First-principles data

w-AlN, Zr-for-Al substitution next to an Al monovacancy (Zr(Al)–V(Al)), charge +1, spin 3/2, about Cs symmetry, nucleus: N with 2 Al at 1.84 to 1.85 Å and 1 Zr at 1.96 Å, 3.27 Å from the atom with the most spin by PBEsol on HSE06 geometries (remark: the ground state is unsure; the sign means little, as η is near 1) → quadrupolar coupling constant C_Q for nitrogen-14 -1.81 MHz